## AlNdCaO4 [Cmmm], (010) surface plane, slab: large
the study of adsorption in HSE06 (starting from r2SCAN's structures) results
remark: at this coverage
H adsorption energy (HSE06): 1.07 eV

## Y2Ru2O7 [Fd-3m], (110) surface
the study of adsorption in HSE06 (starting from r2SCAN's structures) results
H adsorption energy (HSE06): -1.34 eV

## Cu2SiS3 [Cmc21], (100) surface plane
the study of adsorption in HSE06 (starting from r2SCAN's structures) results
H adsorption energy (HSE06): 1.57 eV

## TaTi3C4 [Pm-3m], (100) surface plane
the study of adsorption in HSE06 (starting from r2SCAN's structures) results
H adsorption energy (HSE06): -0.33 eV

## V3NbO10 [P-4m2], (001) surface plane
the study of adsorption in HSE06 (starting from r2SCAN+rVV10's structures) results
H adsorption energy (HSE06): -0.98 eV

## Pt [Fm-3m], (111) surface
the study of adsorption in HSE06 (starting from r2SCAN's structures) results
H adsorption energy (HSE06): -0.63 eV
ΔE_ads(CO) at the HSE06 level: -1.97 eV
HSE06 adsorption energy difference E_ads(H) − E_ads(CO): 1.33 eV

## Pt2GeAsS2 [P21], (001) surface plane
the study of adsorption in HSE06 (starting from r2SCAN's structures) results
remark: at this coverage
H adsorption energy (HSE06): -0.25 eV

## Zn2BeSi3As6 [Fdd2], (100) surface plane, slab: large
the study of adsorption in HSE06 (starting from r2SCAN's structures) results
H adsorption energy (HSE06): -0.26 eV

## TiAlN2 [P4/mmm], (001) surface plane
the study of adsorption in HSE06 (starting from r2SCAN's structures) results
H adsorption energy (HSE06): -0.68 eV

## Sn3Mo4Hf4ScB12 [P-3m1], (0001) surface plane
the study of adsorption in HSE06 (starting from r2SCAN's structures) results
H adsorption energy (HSE06): 0.54 eV
ΔE_ads(CO) at the HSE06 level: -0.75 eV
HSE06 adsorption energy difference E_ads(H) − E_ads(CO): 1.29 eV

## Al2Ni3Sc [P-3m1], (01-12) surface plane
the study of adsorption in HSE06 (starting from r2SCAN's structures) results
H adsorption energy (HSE06): -1.00 eV
N adsorption energy (HSE06): -1.80 eV
difference in adsorption energies (H minus N) at the HSE06 level: 0.80 eV

## GaZnMgSr2LiN4 [P21], (101) surface plane, slab: large
the study of adsorption in HSE06 (starting from r2SCAN's structures) results
remark: at this coverage
H adsorption energy (HSE06): -0.69 eV

## C40 TaGe2, (0001) surface plane
the study of adsorption in HSE06 (starting from r2SCAN's structures) results
H adsorption energy (HSE06): -0.24 eV
Cl adsorption energy (HSE06): -1.62 eV
difference in adsorption energies (H minus Cl) at the HSE06 level: 1.38 eV

## Cu3Ge [I4/mmm], (112) surface plane
the study of adsorption in HSE06 (starting from r2SCAN's structures) results
H adsorption energy (HSE06): -0.24 eV
S adsorption energy (HSE06): -0.46 eV
difference in adsorption energies (H minus S) at the HSE06 level: 0.23 eV

## InPt [P63/mmc], (10-10) surface plane
the study of adsorption in HSE06 (starting from r2SCAN's structures) results
H adsorption energy (HSE06): -0.42 eV
S adsorption energy (HSE06): 0.15 eV
difference in adsorption energies (H minus S) at the HSE06 level: -0.57 eV

## Ti2BO [Cmcm], (010) surface
the study of adsorption in HSE06 (starting from r2SCAN's structures) results
H adsorption energy (HSE06): 0.05 eV

## CrBa2S4 [P21/m], (10-1) surface plane
the study of adsorption in HSE06 (starting from r2SCAN's structures) results
H adsorption energy (HSE06): 0.10 eV

## Al25Ti3 [R-3m], (0001) surface plane
the study of adsorption in HSE06 (starting from r2SCAN's structures) results
H adsorption energy (HSE06): 0.28 eV
N adsorption energy (HSE06): -1.25 eV
difference in adsorption energies (H minus N) at the HSE06 level: 1.53 eV

## Hf5Sc5C2N8 [Cmmm], (010) surface plane
the study of adsorption in HSE06 (starting from r2SCAN's structures) results
H adsorption energy (HSE06): 0.49 eV

## Ni3In2Bi [P6/mmm], (0001) surface
the study of adsorption in HSE06 (starting from r2SCAN's structures) results
H adsorption energy (HSE06): -1.05 eV
S adsorption energy (HSE06): -1.74 eV

## Ba4P2S [I-42d], (100) surface plane
the study of adsorption in HSE06 (starting from r2SCAN+rVV10's structures) results
remark: at this coverage
H adsorption energy (HSE06): 0.31 eV

## VRb2CsSe3S [Pnma], (010) surface plane, slab: large
the study of adsorption in HSE06 (starting from r2SCAN+rVV10's structures) results
H adsorption energy (HSE06): 0.20 eV

## ZrPtGe [Pnma], (210) surface
the study of adsorption in HSE06 (starting from r2SCAN's structures) results
H adsorption energy (HSE06): -0.42 eV
ΔE_ads(OH) at the HSE06 level: -1.15 eV
HSE06 adsorption energy difference E_ads(H) − E_ads(OH): 0.73 eV

## Ir6Pt2B8IBr2 [P-1], (001) surface
the study of adsorption in HSE06 (starting from r2SCAN's structures) results
H adsorption energy (HSE06): -0.37 eV

## FeK8Sb7S16 [C2], (110) surface plane, slab: large
the study of adsorption in HSE06 (starting from r2SCAN+rVV10's structures) results
remark: on one of two sides that nearly tie
H adsorption energy (HSE06): -0.27 eV

## B33 HfNi [Cmcm], (010) surface
the study of adsorption in HSE06 (starting from r2SCAN's structures) results
H adsorption energy (HSE06): -0.93 eV
S adsorption energy (HSE06): -2.97 eV
difference in adsorption energies (H minus S) at the HSE06 level: 2.04 eV

## CuNiH [P4/mmm], (001) surface plane
the study of adsorption in HSE06 (starting from r2SCAN's structures) results
H adsorption energy (HSE06): -0.35 eV

## VK3Se4 [Pnma], (001) surface plane, slab: large
the study of adsorption in HSE06 (starting from r2SCAN+rVV10's structures) results
H adsorption energy (HSE06): 0.01 eV

## corundum-type V2O3 [R-3c], (01-12) surface plane
the study of adsorption in HSE06 (starting from r2SCAN's structures) results
H adsorption energy (HSE06): 0.17 eV

## half-Heusler CoTiSb, (110) surface plane
the study of adsorption in HSE06 (starting from r2SCAN+rVV10's structures) results
H adsorption energy (HSE06): -2.55 eV

## MoZn3N4 [P63mc], (10-10) surface plane
the study of adsorption in HSE06 (starting from r2SCAN's structures) results
H adsorption energy (HSE06): 0.07 eV

## Zn5Rh4V [Cmmm], (010) surface plane
the study of adsorption in HSE06 (starting from r2SCAN's structures) results
H adsorption energy (HSE06): 0.07 eV
ΔE_ads(CO) at the HSE06 level: -0.30 eV
HSE06 adsorption energy difference E_ads(H) − E_ads(CO): 0.37 eV